Calculated properties

ZrCu2Sn in P6_3/mmc, (10-10) facet, 3.7 Å thick
functional: HSE12s
remark: doubtful: it includes the strain energy of another functional's geometry
specific surface energy: 1.60 J m⁻²